{"compound": "reaction MoH2(EtCp)2* → MoH2(cyclo[C(CH2CH2)CHCHCHCH])(EtCp)* + H* on Mo(110) precovered with 9.1 NH per nm²", "system": "lateral cell area: 1.75 nm²", "method": "harmonic transition-state theory on rev-vdW-DF2", "remark": "this method missed its lab check on clean surfaces' barriers; the layer has a lower arrangement that the search missed; the program warned about an electronic state; the layer rearranges into a higher form than its reference, and a lower one may exist; may be too fast, as any rise to the separated fragments isn't counted", "log10(sr) at 300 °C, with sr the reactive sticking coefficient without blocking by the layer": 0.0}
{"compound": "the reaction Cu(P(CH3)3)(Cp)* → Cu(P(CH3)3)* + (Cp)* on Al-terminated θ-CuAl2(001) precovered with 21.9 Cu per nm²", "system": "1.83 nm² cell", "method": "harmonic transition-state theory on rev-vdW-DF2", "remark": "this method missed its lab check on clean surfaces' barriers; the layer has a lower arrangement that the search missed; the saddle has no imaginary mode on a rigid slab; the layer is metastable; may be too fast, as any rise to the separated fragments isn't counted", "reactive sticking coefficient at 300 °C (log10)": 0.0}
{"compound": "decomposition of surface-bound Si2H6 to surface-bound SiH3SiH2 and H on Ru(10-15) with 5.9 coadsorbed Si atoms per nm²", "system": "lateral cell area: 1.35 nm²", "method": "harmonic transition-state theory on r²SCAN+rVV10//rev-vdW-DF2", "remark": "the same calculation in rev-vdW-DF2 missed its lab check on clean surfaces' barriers", "reactive sticking coefficient at 300 °C (log10)": 0.0}
{"compound": "HCl* → Cl* + H* on Si-terminated NbSi2(10-12) with 13.7 O/nm² precoverage", "system": "lateral cell area: 1.53 nm²", "method": "harmonic transition-state theory on r²SCAN+rVV10//rev-vdW-DF2", "remark": "the same calculation in rev-vdW-DF2 missed its lab check on clean surfaces' barriers; the layer has a lower arrangement that the search missed; the surface itself rearranges; counts from the reactant's rearranged layer; the top may be too high, as its layer is in a higher form than the reactant's; may include a further rebuilding of the surface; a lower path, on which other bonds change too, may exist; any barrier to entering the layer is left out; no saddle, as the path falls straight to the products", "log10(sr) at 300 °C, with sr the reactive sticking coefficient without blocking by the layer": -1.7}
{"compound": "Si3H8(ads) → SiH3SiH2SiH2(ads) + H(ads) on Me-amd-precovered (1.9 nm⁻²) Ni/Si-terminated NiSi(111)", "system": "1.54 nm² cell, Me-amd: N,N'-dimethylacetamidinate", "method": "harmonic transition-state theory on rev-vdW-DF2", "remark": "this method missed its lab check on clean surfaces' barriers; the layer rearranges into a higher form than its reference, and a lower one may exist; the search may have missed a lower arrangement of the layer; the saddle is mainly another motion than the bond's breaking; may be too fast, as any rise to the separated fragments isn't counted; a reactant or product has no intact minimum", "log10(sr) at 300 °C, with sr the reactive sticking coefficient without blocking by the layer": -3.8}
{"compound": "HCOOH(ads) → COOH(ads) + H(ads) on Ir(111) at a CO precoverage of 7.8 nm⁻²", "system": "lateral cell area: 1.03 nm²", "method": "harmonic transition-state theory on RPBE//rev-vdW-DF2", "remark": "the layer rearranges into a higher form than its reference, and a lower one may exist; any barrier to entering the layer is left out; the saddle is mainly another motion than the bond's breaking", "log10(sr) at 300 °C, with sr the reactive sticking coefficient without blocking by the layer": -18.1}
{"compound": "reaction Sc(Me-amd)Cp2* → Sc(CH3NC(CH3)NCH2)Cp2* + H* on Al/Sc-terminated Al3Sc(111) precovered with 2.0 Me-amd per nm²", "system": "2.03 nm² cell, Me-amd: N,N'-dimethylacetamidinate", "method": "harmonic transition-state theory on RPBE//rev-vdW-DF2", "remark": "may be too fast, as any rise to the separated fragments isn't counted", "log10(sr) at 300 °C, with sr the reactive sticking coefficient without blocking by the layer": -21.7}
{"compound": "the reaction SiH3N(CH3)2* → N(CH3)2* + SiH3* on Si-terminated tetragonal MoSi2(112) precovered with 6.5 Br per nm²", "system": "1.24 nm² cell", "method": "harmonic transition-state theory on rev-vdW-DF2", "remark": "this method missed its lab check on clean surfaces' barriers; the layer has a lower arrangement that the search missed; the barrier may be too high, as the path starts above the reactants' lowest state; the surface itself rearranges; may be too fast, as any rise to the separated fragments isn't counted", "log10(sr) at 300 °C, with sr the reactive sticking coefficient without blocking by the layer": -18.5}
{"compound": "reaction Ni(CH2CHCH2)(Cp)* → Ni(cyclo[CCHCHCHCH])(CH2CHCH2)* + H* on Ni-terminated δ-Ni2Si(100) (axes b < a < c) precovered with 7.6 H per nm²", "system": "lateral cell area: 1.05 nm²", "method": "harmonic transition-state theory on RPBE//rev-vdW-DF2", "remark": "the layer rearranges into a higher form than its reference, and a lower one may exist; DFT didn't follow the whole path; may be too fast, as any rise to the separated fragments isn't counted", "log10(sr) at 300 °C, with sr the reactive sticking coefficient without blocking by the layer": -18.6}
{"compound": "WOCl4(a) → WOCl3(a) + Cl(a) on Si-terminated t-WSi2(112) predosed to a coverage of 5.6 I atoms/nm²", "system": "lateral cell area: 1.24 nm²", "method": "harmonic transition-state theory on RPBE//rev-vdW-DF2", "remark": "the layer has a lower arrangement that the search missed; the barrier may be too high, as the path starts above the reactants' lowest state; the saddle has no imaginary mode on a rigid slab; the surface itself rearranges; the layer rearranges into a higher form than its reference, and a lower one may exist; may include a further rebuilding of the surface; any barrier to entering the layer is left out; may be too fast, as any rise to the separated fragments isn't counted", "log10(sr) at 300 °C, with sr the reactive sticking coefficient without blocking by the layer": -25.2}
{"compound": "the reaction AlI3* → AlI2* + I* on Al/Ni-terminated NiAl(110) precovered with 3.2 CH2CHCH2 per nm²", "system": "0.94 nm² cell", "method": "harmonic transition-state theory on r²SCAN+rVV10//rev-vdW-DF2", "remark": "the same calculation in rev-vdW-DF2 missed its lab check on clean surfaces' barriers; the surface itself rearranges; may be too fast, as any rise to the separated fragments isn't counted", "log10(sr) at 300 °C, with sr the reactive sticking coefficient without blocking by the layer": 0.0}
{"compound": "the reaction Si2Cl6* → SiCl2SiCl3* + Cl* on Si-terminated Mo3Si(110) precovered with 8.9 Si per nm²", "system": "1.35 nm² cell", "method": "harmonic transition-state theory on RPBE//rev-vdW-DF2", "remark": "the saddle is mainly another motion than the bond's breaking; may be too fast, as any rise to the separated fragments isn't counted", "reactive sticking coefficient at 300 °C (log10)": -16.1}
{"compound": "Si2H6* → SiH3SiH2* + H* on the Si-terminated NiSi2(111) surface with 7.8 CO/nm² preadsorbed", "system": "lateral cell area: 1.15 nm²", "method": "harmonic transition-state theory on optB88-vdW//rev-vdW-DF2", "remark": "the same calculation in rev-vdW-DF2 missed its lab check on clean surfaces' barriers; the layer has a lower arrangement that the search missed; the surface itself rearranges; counts from the reactant's rearranged layer; the top may be too high, as its layer is in a higher form than the reactant's; the layer is metastable; any barrier to entering the layer is left out; only an estimate, as no saddle converged", "log10(sr) at 300 °C, with sr the reactive sticking coefficient without blocking by the layer": -3.1}
{"compound": "decomposition of surface-bound CH3CH(CH3)OH to surface-bound CH3C(CH3)OH and H on Rh(111) with 6.0 coadsorbed Cl atoms per nm²", "system": "lateral cell area: 1.01 nm²", "method": "harmonic transition-state theory on rev-vdW-DF2", "remark": "this method missed its lab check on clean surfaces' barriers; the barrier may be too high, as the path starts above the reactants' lowest state; the barrier may be too low, as DFT didn't follow the whole path; any barrier to entering the layer is left out; may be too fast, as any rise to the separated fragments isn't counted", "log10(sr) at 300 °C, with sr the reactive sticking coefficient without blocking by the layer": -4.6}
{"compound": "reaction Ti(N(CH3)2)3(Cp)* → Ti(CH3NCH2)(N(CH3)2)2(Cp)* + H* on Si-terminated C54-TiSi2(111) precovered with 13.2 H per nm²", "system": "lateral cell area: 1.82 nm²", "method": "harmonic transition-state theory on optB88-vdW//rev-vdW-DF2", "remark": "the same calculation in rev-vdW-DF2 missed its lab check on clean surfaces' barriers; the layer has a lower arrangement that the search missed; the surface itself rearranges; counts from the reactant's rearranged layer; the top may be too high, as its layer is in a higher form than the reactant's; the search may have missed a lower arrangement of the layer; may include a further rebuilding of the surface; no saddle, and the path may rise further; may be too fast, as any rise to the separated fragments isn't counted", "log10(sr) at 300 °C, with sr the reactive sticking coefficient without blocking by the layer": -8.1}
{"compound": "Al(CH3)3* → Al(CH3)2* + CH3* on F-precovered (9.8 nm⁻²) Al/Ir-terminated IrAl(110)", "system": "lateral cell area: 1.02 nm²", "method": "harmonic transition-state theory on rev-vdW-DF2", "remark": "this method missed its lab check on clean surfaces' barriers; the layer has a lower arrangement that the search missed; the surface itself rearranges; the layer rearranges into a higher form than its reference, and a lower one may exist; the search may have missed a lower arrangement of the layer; may include a further rebuilding of the surface; an earlier saddle may be higher", "log10(sr) at 300 °C, with sr the reactive sticking coefficient without blocking by the layer": 0.0}
{"compound": "reaction Pt(CH3)3(Cp)* → Pt(cyclo[CCHCHCHCH])(CH3)3* + H* on Si-terminated PtSi(011) (axes b < a < c) precovered with 5.7 I per nm²", "system": "lateral cell area: 1.58 nm²", "method": "harmonic transition-state theory on RPBE//rev-vdW-DF2", "remark": "the layer rearranges into a higher form than its reference, and a lower one may exist; may be too fast, as any rise to the separated fragments isn't counted", "log10(sr) at 300 °C, with sr the reactive sticking coefficient without blocking by the layer": -37.9}
{"compound": "H loss from adsorbed SiH2I2 to give SiHI2* and H* on Co/Si-terminated CoSi(100) with 20.5 atoms/nm² of predeposited Co", "system": "lateral cell area: 1.17 nm²", "method": "harmonic transition-state theory on rev-vdW-DF2", "remark": "this method missed its lab check on clean surfaces' barriers; the saddle is mainly another motion than the bond's breaking; further bonds break past the saddle", "reactive sticking coefficient at 300 °C (log10)": 0.0}
{"compound": "the reaction Ru(Me-amd)2(CO)2* → Ru(CH3NC(CH3)NCH2)(Me-amd)(CO)2* + H* on Al-terminated RuAl(100) precovered with 1.9 Me-amd per nm²", "system": "1.61 nm² cell, Me-amd: N,N'-dimethylacetamidinate", "method": "harmonic transition-state theory on optB88-vdW//rev-vdW-DF2", "remark": "the same calculation in rev-vdW-DF2 missed its lab check on clean surfaces' barriers; any barrier to entering the layer is left out; may be too fast, as any rise to the separated fragments isn't counted", "log10(sr) at 300 °C, with sr the reactive sticking coefficient without blocking by the layer": -0.2}
{"compound": "reaction C2H2* → 2 CH* on Ru/Si-terminated CsCl-type RuSi(110) precovered with 14.4 Si per nm²", "system": "lateral cell area: 0.97 nm²", "method": "harmonic transition-state theory on r²SCAN+rVV10//rev-vdW-DF2", "remark": "the same calculation in rev-vdW-DF2 missed its lab check on clean surfaces' barriers; the barrier may be too high, as the path starts above the reactants' lowest state; the surface itself rearranges", "reactive sticking coefficient at 300 °C (log10)": 0.0}
{"compound": "SiCl4* scission to SiCl3* + Cl* on Si-terminated CoSi2 (111) precovered by 9.0 Cl nm⁻²", "system": "lateral cell area: 1.12 nm²", "method": "harmonic transition-state theory on rev-vdW-DF2", "remark": "this method missed its lab check on clean surfaces' barriers; the barrier may be too high, as the path starts above the reactants' lowest state; the saddle has no imaginary mode on a rigid slab; the surface itself rearranges; the layer rearranges into a higher form than its reference, and a lower one may exist; may include a further rebuilding of the surface; the saddle is mainly another motion than the bond's breaking; may be too fast, as any rise to the separated fragments isn't counted", "log10(sr) at 300 °C, with sr the reactive sticking coefficient without blocking by the layer": -29.7}